PET-OMat-S (machine-learned potential) run on hexagonal LiBeP [P-6m2] (remark: doubtful: it relaxed to a cell whose proportions differ from the given one's by over 8%) finished: elastic stiffness constant C11 = -161.1 GPa, elastic stiffness constant C12 = 347.0 GPa, elastic stiffness constant C13 = 25.45 GPa, elastic stiffness constant C33 = 144.5 GPa, elastic stiffness constant C44 = -35.10 GPa
PBEsol run on trigonal Ti3CuAl2 [P3m1] finished: elastic stiffness constant C33 = 221.5 GPa, elastic stiffness constant C44 = 49.45 GPa, Drude ħω_p (rms average over x, y and z) = 3.453 eV, free-carrier plasma energy in the ab plane = 4.089 eV, Drude plasma energy ħω_p along the c axis = 1.526 eV, orientation-averaged ρλ product = 11.29 10⁻¹⁶ Ω m²